Calculations on AB-type thermal ALD of Mo on Mo(110) (A = MoHCp(CO)3, B = HCOOH) (doses: 10 Pa for 2 s then 100 Pa for 10 s, with 5 s purges) with a mean-field microkinetic model on r2SCAN+rVV10//rev-vdW-DF2 (worse than guessing on published processes) (remark: this model missed its lab check; the model has no sink for the precursor's carbon, so any that stays limits growth; saturation is unsure, as dense layers rebuild the surface; no growth of Mo, with solid C favoured; that may be false, as this functional puts deposition too far uphill; a gap in growth may be false, as a full layer can jam in the model) yield a net per-cycle Mo growth at 300 °C of 0.00 atoms/nm² and a net per-cycle Mo growth at 400 °C of 0.00 atoms/nm².